When the band of the Si-O stretch of OH bonded to Si (mixed with the motion of the slab's own bonds; 4 modes per cell) at the reacting site before the step O-H* + SiMe3(NC4H8) → O-SiMe2(NC4H8)* + CH4 on OH-terminated amorphous SiO2 (4.1 OH nm⁻²) (1.5 nm² cell) is calculated with DFT (PBEsol) (remark: not checked against measurements; one small patch, and a learned potential made the glass), the out-of-plane IR intensity per cell is 200 km/mol.